First-principles data

Task: estimate the r²SCAN result for Co6Al19 (#12).
Answer: bulk modulus B0 129 GPa

Task: estimate the r²SCAN result for BaSe2S (#4).
Answer: bulk modulus B0 35 GPa

Q: What does r²SCAN+rVV10 give for Li2Cd3Cl8 (#12)?
A: The bulk modulus B0 is 31 GPa.

Task: estimate the r²SCAN result for Mn3Al5 (#123).
Answer: bulk modulus B0 111 GPa

Q: What does r²SCAN give for Sc3Os2Tl (P4/mmm)?
A: The bulk modulus B0 is 117 GPa.

Q: What does r²SCAN give for Ni20Ga3B6 (#225)?
A: The bulk modulus B0 is 238 GPa.

Q: What does GGA-PBEsol give for LiCu2Sn (#194)?
A: The bulk modulus B0 is 88 GPa.

Task: estimate the r²SCAN result for La2GeH2 (#139).
Answer: bulk modulus B0 58 GPa

Task: estimate the r²SCAN+rVV10 result for YPdZn (#62).
Answer: bulk modulus B0 101 GPa

Q: What does r²SCAN give for Nb4W5 (I4/mmm)?
A: The bulk modulus B0 is 251 GPa.

Q: What does r²SCAN+rVV10 give for AgCdGaTe3 (#8)?
A: The bulk modulus B0 is 46 GPa.

Q: What does r²SCAN+rVV10 give for Er2SiBr2 (#164)?
A: The bulk modulus B0 is 30 GPa.

Q: What does r²SCAN give for LuCu2O4 (#88)?
A: The bulk modulus B0 is 183 GPa.

Q: What does r²SCAN give for Ta5NbC4 (C2/m)?
A: The bulk modulus B0 is 273 GPa.

Task: estimate the r²SCAN result for Hf4TlC3 (#194).
Answer: bulk modulus B0 174 GPa

Q: What does r²SCAN+rVV10 give for alpha-Ti2Se?
A: The bulk modulus B0 is 142 GPa.